Calculated properties

1. intact Al–O bond close to the Al2O3/InAs(001) interface with In termination, 2.4 Å into the amorphous Al2O3 from interface 1, the upper cation-terminated (001) face of InAs against Al2O3, total charge 0, reaction: among the atoms of Al-O + H2, a step that breaks O-Al, O-Al, Al-O, Al-O, Al-O, Al-O and H-H and forms In-H, Al-O, Al-O, O-Al and O-H: r²SCAN (remark: one path at one site in one model; not checked against measurements) reaction energy 0.16 eV
2. regular carbon-carbon bond close to the polar-face 4H-SiC/SiO2 interface in model 4, 1.1 Å into the 4H-SiC from interface 1, the Si face, (0001), of 4H-SiC against SiO2, total charge +1, reaction: among the atoms of C-H-C, a step that breaks C-H and forms C-C and O-H: r²SCAN (remark: one path at one site in one model; the products have a lower arrangement; not checked against measurements) reaction energy 0.36 eV
3. vacant O site near the interface of SiO2 on both polar faces of GaN, 1.1 Å into the amorphous SiO2 from interface 2, the N face, (000-1), of GaN against SiO2, total charge 0, reaction: Si-Si + HF → Si-F + H-Si: HSE06 (remark: one path at one site in one model; not checked against measurements) reaction energy 0.15 eV
4. an O vacancy near the interface of GeO2 on Ge(001), 1.9 Å into the amorphous GeO2 from interface 1, total charge 0, reaction: Ge-Ge + H2O → Ge-OH + H-Ge: HSE06 (remark: one path at one site in one model; may include a change elsewhere in the stack; the products have a lower arrangement; not checked against measurements) reaction energy 0.72 eV
5. near-interface Si dangling bond with three Si back-bonds at HfSiO4/Si(001), 0.6 Å into the Si from interface 1, the upper (001) face of Si against HfSiO4, total charge 0, reaction: Si• + H2S → Si-SH + H: HISS (remark: one path at one site in one model; the released atom ends up bonded, not free; an end point may not be fully relaxed; the path dips below its start; not checked against measurements) reaction energy 0.38 eV
6. Si DB backed by three O atoms near the Si0.75Ge0.25(001)/SiO2 interface, Si0.75Ge0.25 strained to Si, 3.6 Å into the amorphous SiO2 from interface 2, total charge 0, reaction: Si-H + NH3 → Si-NH2 + H2: HISS (remark: one path at one site in one model; an end point may not be fully relaxed; the reactants have a lower arrangement; the products have a lower arrangement; not checked against measurements) reaction energy -0.26 eV
7. an O vacancy near the interface of SiO2 on Ge(001), 0.5 Å into the amorphous SiO2 from interface 1, total charge 0, reaction: Si-Ge + H2O → Si-OH + H-Ge: r2SCAN+rVV10 (remark: one path at one site in one model; may include a change elsewhere in the stack; not checked against measurements) reaction energy -0.27 eV
8. a regular Si-O bond near the interface of nitrided SiO2 on Si(001), 0.9 Å into the amorphous SiO2 from interface 1, total charge 0, reaction: among the atoms of Si-O + H2O, a step that breaks O-H and forms Si-O and O-H: r²SCAN (remark: one path at one site in one model; the reactants have a lower arrangement; not checked against measurements) reaction energy 1.49 eV